With r²SCAN ΔSCF on r²SCAN+rVV10 geometries, we obtain for a surface Cu atom (bonded to 9 Cu, and to C of the adsorbate; 0.1 Å above the adsorbate-free surface's top heavy atom; one of 6 alike) beside the adsorbed product of the step W(CO)5* → W(CO)4* + CO* (earlier: W(CO)6 dissociates at its bond to CO) on clean Cu(111) (adsorbed at an areal density of 1.14/nm²) (remark: its lab check passed, but had no case like this; the product may have lower forms) a core-level Cu 2p3/2 binding energy (from the Fermi level, calibrated to one measured line) of 932.97 eV, a core-level Cu 2p3/2 binding-energy shift (relative to the substrate's own line) of 0.17 eV, an initial-state part of the Cu 2p3/2 shift (relative to the substrate's own line) of 0.19 eV and a final-state (screening) part of the Cu 2p3/2 shift (relative to the substrate's own line) of -0.02 eV.
With PBEsol ΔSCF on r²SCAN+rVV10 geometries, we obtain for a Br atom (bonded to Si of the surface; one of 2 alike) of reacted Br2 (split into 2 × Br (on Si)) on (2×1)-reconstructed Si(100) surface with one Si–OH and one Si–H per dimer, all Si–OH on the same side of the row (adsorbed at an areal density of 0.85/nm²) (remark: not checked against measurements; the surface is metastable, as it has a lower form; other products may be lower) a core-level Br 3d5/2 binding-energy shift (relative to Br bonded to Br in gaseous Br2) of -3.54 eV.
With HISS, we obtain for V(O)–N(O) in monoclinic hafnium oxide (at O sites with 3 Hf neighbors (average 2.08 Å) and 3 Hf neighbors (average 2.08 Å), spin moment 0 μB in the +3 charge state and 1 μB in the +2 charge state, with the +3 charge state in a metastable structure) (remark: a lower electronic state was found; one charge is never the lowest (negative U); one vibration describes it poorly; such values missed their lab check) a Huang Rhys factor (charge +3, from the geometry of charge +2) of 37, an effective phonon energy (charge +3, along the +3/+2 configuration coordinate) of 66 meV, a Huang Rhys factor (charge +2, from the geometry of charge +3) of 99 and an effective phonon energy (charge +2, along the +3/+2 configuration coordinate) of 38 meV.
Calculations on vacancy-mediated hafnium diffusion in cubic titanium nitride (TiN) (space group Fm3̄m) (on the Ti sublattice, in a pair with one Ti vacancy) with PBEsol on r²SCAN geometries (remark: not checked against measurements; activation energies built on it missed their lab check) yield a migration barrier (in all three dimensions) of 4.78 eV and a top of the highest hop in which the guest moves (above the lowest guest-vacancy pair) of 4.78 eV.
Calculations on O_i in a-In-Ga-Zn-O (In:Ga:Zn = 3:2:1) with HSE06 (relaxed in HSE06) (remark: a learned potential made the glass; not checked against measurements, and a related check on crystals missed) yield a standard deviation over sites of the effective correlation energy U of 0.37 eV.
With DFT-r2SCAN, we obtain for an In atom (bonded to 5 O; to 6 O without the defect; 3.95 Å from the defect) at interstitial H (charge +1; as a hydroxyl; nearest metals Ga at 2.4 Å, In at 2.6 Å, In at 2.8 Å, In at 2.9 Å and Zn at 3.2 Å) in amorphous phase of In-Ga-Zn-O with 10:1:1 cation stoichiometry (remark: such values missed their lab check, which had only other elements; a learned potential made the glass; includes a lasting rearrangement of the glass) a quadrupole coupling C_Q of ¹¹⁵In of 156 MHz and a field-gradient asymmetry η of 0.82.
Calculations on the gas-phase abstraction Sn(CH3)4 + CF3 → Sn(CH2)(CH3)3 + CHF3 with CCSD(T)//ωB97X-D3(BJ) yield a reaction enthalpy at 298 K of -19.3 kJ/mol.
Calculations on PCH₃* → CH₃* + P* on Al/Cu-terminated η2-CuAl(001) (axes b < c < a) with rev-vdW-DF2 (remark: not checked against measurements) yield a reaction energy (each species adsorbed separately) of -0.65 eV.
Calculations on Hᵢ–Ga(Al) in α-alumina (overall spin moment 1 μB when the defect charge is 0, 0 μB when it is -1) with DD-r²SCAN (remark: one charge is never the lowest (negative U)) yield a transition level above valence band (0/-1) of 5.69 eV and a transition level below conduction band (0/-1) of 4.46 eV.
With HSE06 on r²SCAN geometries, we obtain for Mn dissolved interstitially in amorphous silicon nitride SiN:H with 20% H (cell average, taking the minimum-energy configuration from each cell) (remark: not checked against measurements; the glass is a bond-switching model; the guest binds to a flaw of the glass in some cells; inside a band) a transition level above valence band (+3/+2) of -0.32 eV.
With r²SCAN+rVV10//rev-vdW-DF2, we obtain for H₂ adsorption on the Ru/Si-terminated CsCl-type RuSi(110) surface bearing 6.2 P per nm² (cell cross-section 0.97 nm^2) (remark: the same calculation in rev-vdW-DF2 missed its lab check on clean surfaces) an adsorption energy (negative if bound) of -0.09 eV.
With r²SCAN+rVV10, we obtain for the reaction SiH3(NiPr2) → SiH3* + NiPr2* (dissociative adsorption) on uncovered InAs(110) surface (periodic surface cell, 1.57 nm²) (remark: not checked against measurements) an adsorption energy before reaction (negative if bound) of -0.81 eV, a reaction energy (from the separated reactants to the product) of -0.06 eV and a reaction energy (from the separated reactants to the product, at the best site found) of -0.23 eV.
With DFT-PBEsol, we obtain for the band of the antisymmetric N-C stretch of CH3 bonded to N (mixed with the rock of CH3 bonded to N; the lower in wavenumber of 2 such; one mode per cell) at the reacting site after the step O-H* + HfCp(NMe2)3 → O-Hf(NMe2)3* + CpH on (101) surface of α-cristobalite SiO₂ with 4.9 Q³ silanols/nm² (supercell cross-section 1.6 nm²) (remark: not checked against measurements; the product may have lower forms) an infrared intensity (per cell, field normal to the surface) of 11 km/mol.
Calculations on a single C atom inserted into amorphous Ta₄N (averaged over supercells, no ZPE correction) with PBEsol on rescaled r²SCAN geometries (remark: not checked against measurements; a cell of the glass isn't fully settled; the settled glass's own saddles weren't calculated, which makes the barrier unsure; for H in metallic glasses such barriers are mostly above the measured ones; a learned potential made the glass) yield an activation energy of permeation (per atom, from diamond) of 0.90 eV.
Calculations on a Ga atom (bonded to 4 O; 3.65 Å from the defect) at an O vacancy with one H 2.1 Å away (charge -1; as H on metal; the missing O was bonded to 3 Ga; the metals nearest to the vacant site are Ga at 1.4 Å, Ga at 1.6 Å, Ga at 2.2 Å, Ga at 3.2 Å and Ga at 3.6 Å) in amorphous Ga₂O₃ (a-Ga₂O₃) with DFT-r2SCAN (remark: not checked against measurements; a learned potential made the glass; metals trap two of the electrons; without the cell's charged background, about 0.2 eV higher per unit of positive charge; with the core hole its sign may differ) yield an initial-state Ga 1s binding-energy shift (relative to its element's mean in the defect-free film) of 0.08 eV and an initial-state Ga 1s binding-energy shift (relative to the same atom without the defect) of -0.08 eV.
Calculations on electron-impact ion-pair formation from gas-phase MoCl₅(NiPr₂) yielding MoCl₅⁻ and rearranged NiPr₂⁺ with B2GP-PLYP-D3(BJ)//ωB97X-D3(BJ) (remark: not checked against measurements) yield a thermochemical threshold energy at 0 K of 1.79 eV.